Simulation summary

Compound; System; Functional; Remark; Calculated mean energy of the lowest majority-spin impurity band in the gap (above the valence band edge) [eV]; Calculated bottom of the lowest majority-spin impurity band in the gap (above the valence band edge) [eV]; Calculated top of the lowest majority-spin impurity band in the gap (above the valence band edge) [eV]; Filling of the lowest majority-spin impurity band in the gap [%]; Share on Te of the lowest majority-spin impurity band in the gap [%]; Share on Te's neighbors of the lowest majority-spin impurity band in the gap [%]
AlN (P63mc) with Te on 1.39% of the N sites (6.7×10²⁰ cm⁻³); periodic array of neutral dopants, at the undoped r2SCAN lattice, site symmetry m, no spin-orbit coupling; LAK on r²SCAN geometries; not checked against measurements; 0.68; 0.47; 0.90; 100; 39; 7